Computed values

1. a single Ir adatom on Ag(111) under 1.5% of biaxial tension: r²SCAN+rVV10 (remark: the saddle is unconfirmed; functionals disagree on its spin) nearest-neighbor Ag distance at the saddle point of the minimum-barrier hop 2.58 Å, zTS − z_top(clean) for the lowest-barrier hop 1.83 Å, Bader charge at the saddle point of the lowest-barrier hop -0.27 e, abs(ms) of the adatom from Hirshfeld partitioning, saddle point of the lowest-barrier hop 1.62 Bohr magnetons